{"formula": "CaHfNi4Si4", "sg": "P4/mmm", "xc": "DFT (r2SCAN)", "reflectance (450 nm) [%]": 39, "reflectance (550 nm) [%]": 42, "reflectance (633 nm) [%]": 51, "reflectance (650 nm) [%]": 54}
{"formula": "EuO", "sg": "Fm-3m", "xc": "DFT (r2SCAN)", "colour CIELAB (L*)": 57, "colour CIELAB (a*)": 4, "colour CIELAB (b*)": 13, "colour CIELAB (C*)": 14}
{"formula": "Ca3Mg4Sn4", "sg": "Immm", "xc": "DFT (r2SCAN)", "plasma frequency [eV]": 1.56, "rms Fermi velocity [×10⁵ m/s]": 4.30, "resistivity times mean free path [×10⁻¹⁶ Ω m²]": 92.3, "lowest plasma frequency [eV]": 0.87, "highest plasma frequency [eV]": 1.83, "resistivity times mean free path along best axis [×10⁻¹⁶ Ω m²]": 69.1}
{"formula": "rock salt lanthanum monobismuthide", "xc": "r2SCAN+rVV10", "nearest neighbours (La–Bi) [Å]": 3.31}
{"formula": "VBr3 (vanadium tribromide)", "sg": "C2/c", "xc": "r2SCAN+U+rVV10", "nearest neighbours (V–Br) [Å]": 2.51}
{"formula": "NiPdPtGa", "sg": "Pmmm", "xc": "DFT (r2SCAN)", "states at Fermi level with spin-orbit coupling [per eV per atom]": 0.58}
{"formula": "Ti5TaCo6", "sg": "Cmmm", "xc": "DFT (r2SCAN)", "computed band gap with spin-orbit coupling [eV]": 0.00}
{"formula": "KNiRuCl6", "sg": "P312", "xc": "r2SCAN+U+rVV10 shifted to the HSE06 gap", "refractive index at long wavelengths": 1.87, "electronic permittivity": 3.50, "refractive index at 589 nm": 1.97, "birefringence at long wavelengths": 0.101, "birefringence at 589 nm": 0.181, "onset of direct absorption at 1 per μm [eV]": 2.21}